DFT results

r²SCAN+D3(BJ)-ATM predicts that C6H10Cl4N4Sn in P-1 (at 1 GPa) has a volume of 12.5 Å³/atom. DFT-PBEsol predicts that CSi$_{4}$ in Imm2 (ε$_{biax}$ = +1.5% in the (001) plane) has a volume of 15.7 Å³/atom. DFT-PBEsol gives TiHf$_{3}$P$_{4}$ in P$\bar{6}$m2 (P$\bar{6}$m2 atomic arrangement with 50% mixed pairs) a volume of 16.9 Å³/atom. GFN1-xTB (tight binding) predicts that Ti$_{2}$CN in C2/m (+3% [100] uniaxial strain) has a volume of 9.7 Å³/atom.